DFT results

With DFT-HSE06, we obtain for a (100) film of AgAl (about 9 Å thick ({110} on the underlying cubic axes), with Sn for the outermost Al) a vacuum work function of 4.2 eV.
Calculations on orthorhombic ordered Cd0.25Hg0.75Te [Pmn2_1, No. 31] with N12 (remark: doubtful: it includes the strain energy of another functional's geometry) yield a formation energy per atom of -0.2 eV per atom.
With DFT-PBEsol, we obtain for a (010)-oriented triclinic ZnTiO3 surface [P-1, No. 2] (film 9.7 angstroms in thickness) a conduction band minimum below the vacuum level of 3.9 eV.
With OFR2, we obtain for Ca substituting for Sr in SrZrPI [R3m] (1 in 7) (remark: doubtful: it includes the strain energy of another functional's geometry) a substitution energy E_sub of 0.0 eV.
Calculations on rhombohedral InAlO3 [R3c, No. 161] with DFT-HSE06 yield a volume per atom of 10 A^3/atom.
Calculations on Ga on the In site in monoclinic ordered AgInSe1.5Te0.5 [C2, No. 5] (1 out of 8) with DFT-HSE06 yield a substitution energy E_sub of 0.0 eV.
Calculations on AuCu2NiSn2 [C2/m] with DFT-HSE06 (remark: doubtful: it includes the strain energy of another functional's geometry) yield a formation energy per atom of -0.1 eV per atom.
With r2SCAN+rVV10, we obtain for Bi on the Se site (site 1 of 4) in monoclinic NbWSe2Te2 [Cm, No. 8] (with 12.5% bismuth) an a-axis lattice constant of 28.53 Å, a lattice parameter b of 3.479 Å, a c of 5.974 Å, an average distance from the dopant site to its 3 nearest neighbors of 2.949 Å and a relative change in volume per atom of 0.980 %.
Calculations on Ag substituting for Ge (site 2 of 2) in ScGe2BiSe5 [P3m1] (1 in 8) with DFT (LDA) (remark: doubtful: it includes the strain energy of another functional's geometry) yield a substitution energy E_sub of 0.0 eV.
With SevenNet-l3i5 (machine-learned potential), we obtain for monoclinic LaHS2 [P2_1/m, No. 11] a formation energy per atom of -1.4 eV per atom.
With SevenNet-l3i5 (machine-learned potential), we obtain for monoclinic K3Ba6BiSb2O3 [C2/m, No. 12] a bulk modulus B of 36 GPa.
With DFT-PBEsol, we obtain for Ga on the Zn site in trigonal ScCo2ZnGe2 [P-3m1, No. 164] (1 out of 6) a substitution energy E_sub of -0.2 eV.
Calculations on rhombohedral Pd6Ga6Al2Cd [R-3, No. 148] with optPBE-vdW yield a formation energy per atom of -0.5 eV per atom.
Calculations on a neutral Pb-on-Cl antisite in trigonal RbPbSbCl6 [P312, No. 149] (27-atom supercell) with DD-RSH-CAM yield a computed gap between the highest occupied and lowest unoccupied levels of 2.829 eV, a net spin magnetisation per cell of 1 μ_B and a largest single-site spin moment (m_max) of 0.532 μ_B.
With DFT-r2SCAN, we obtain for a neutral Pb vacancy defect (site 2 of 2) in rhombohedral ordered K0.5Na0.5PbBr3 [R3, No. 146] (30-site supercell, all Δμ = 0 relative to the elemental phases) an E_f of 4.1 eV.
With DFT-r2SCAN, we obtain for a neutral O vacancy in UV2O6 [P-31m] (27-atom cell) a net spin magnetisation per cell of 14 μ_B and a largest single-site spin moment (m_max) of 1.723 μ_B.